## α-cristobalite SiO2(101) with 4.9 single silanols per nm², band of the Mo-O stretch of O bonded to Mo and Si (mixed with the Si-O stretch of O bonded to Mo and Si; one mode per cell) at the reacting site after the step O-MoCl4* + NH3 → O-MoCl3(NH2)* + HCl (earlier: MoCl5 binds at O-H and loses Cl as HCl), 1.6 nm² cell
rev-vdW-DF2 results
remark: the product may have lower forms
average length of the stretching bonds: 1.816 Å

## clean Si(111)-2×2 with adatoms, band of the Si-H stretch of SiH bonded to four Si (one mode per cell) at the reacting site after the step BH3(g) → BH2* + H* (at an adatom and the nearest rest atom (bare Si and bare Si)), simulation cell of 1.5 nm²
PBEsol results
remark: the product may have lower forms
average length of the stretching bonds: 1.512 Å

## otherwise H-passivated (110) surface of Ge, band of the Ge-H stretch of GeH bonded to four Ge (one mode per cell) at the reacting site after the step GeH3* → GeH* + H2(g) (at two bonded surface atoms (Ge-GeH3 and Ge-H)), simulation cell of 1.4 nm²
rev-vdW-DF2 results
remark: the product may have lower forms
average length of the stretching bonds: 1.562 Å

## bare GaAs(110), band of the Hf-Cl stretch of Cl bonded to Hf (the higher in wavenumber of 2 such; one mode per cell) at the reacting site after the step HfCl4 → HfCl3* + Cl*, simulation cell of 1.4 nm²
PBEsol results
remark: the product may have lower forms
average length of the stretching bonds: 2.281 Å

## bare Ru(0001), band of the Mo-Cl stretch of Cl bonded to Mo (mixed with the Ru-O stretch of O bonded to Mo and Ru; one mode per cell) at the reacting site after the step MoO2Cl2 → MoO2Cl* + Cl*, 1.0 nm² cell
PBEsol results
remark: the product may have lower forms
average length of the stretching bonds: 2.253 Å

## OH-terminated α-Al2O3(0001) with 15.3 bridging OH nm⁻², band of the O-H stretch of weakly hydrogen-bonded OH bonded to two Al (2 modes per cell) at the reacting site after the step O-H* + SiCl4 → O-SiCl3* + HCl, simulation cell of 1.4 nm²
PBEsol results
remark: the product may have lower forms
average length of the stretching bonds: 0.972 Å

## (10-10) surface of AlN with one NH2 group bonded to each outermost aluminum and one hydrogen atom to each outermost nitrogen, band of the Al-N stretch of NH2 bonded to Al (mixed with the motion of the slab's own bonds; 2 modes per cell) at the reacting site before the step N-H* + SiMe3(NMe2) → N-SiMe3* + HNMe2, simulation cell of 0.9 nm²
PBEsol results
average length of the stretching bonds: 1.843 Å

## hydroxylated m-HfO2(-111) (2.3 terminal OH and 2.3 μ-OH per nm²), band of the O-H stretch of OH bonded to Hf (one mode per cell) at the reacting site before the step O-H* + MoO2Cl2 → O-MoO2Cl* + HCl, simulation cell of 1.3 nm²
PBEsol results
average length of the stretching bonds: 0.972 Å

## 4H-SiC(0001) with 1 ML of H atop the surface Si atoms, band of the antisymmetric C-H stretch of CH3 bonded to Si (6 modes per cell) at the reacting site after the step Si-H* + SiMe3(NMe2) → Si-SiMe3* + HNMe2, simulation cell of 1.0 nm²
r2SCAN+rVV10 results
remark: the product may have lower forms
average length of the stretching bonds: 1.092 Å
interatomic force constant along the bond axis, from the Cartesian Hessian: 30.6 eV/Å²

## bare Cu(111) surface, band of the antisymmetric C-H stretch of CH3 bonded to C (mixed with the antisymmetric C-H stretch of CH2 bonded to C and S; the lower in wavenumber of 2 such; one mode per cell) at the reacting site after the step EtSH → SEt* + H* (EtSH dissociates at a bond to H), simulation cell of 0.9 nm²
PBEsol results
remark: the product may have lower forms
average length of the stretching bonds: 1.105 Å

## amorphous Si2N2O at surface coverages of 1.7 nm⁻² for NH2, 3.4 nm⁻² for OH and 3.4 nm⁻² for NH, band of the O-H stretch of OH bonded to Si (the lower in wavenumber of 2 such; one mode per cell), simulation cell of 1.2 nm²
PBEsol results
remark: one small patch, and a learned potential made the glass
average length of the stretching bonds: 0.985 Å

## β-Si3N4(0001) with NH2 and NH coverages of 6.0 and 6.0 nm⁻², band of the antisymmetric C-H stretch of CH3 bonded to Si (2 modes per cell) at the reacting site after the step N-H* + SiMe2(NMe2)2 → N-SiMe(NMe2)2* + CH4, simulation cell of 1.5 nm²
r2SCAN+rVV10 results
remark: the product may have lower forms
average length of the stretching bonds: 1.095 Å
interatomic force constant along the bond axis, from the Cartesian Hessian: 29.9 eV/Å²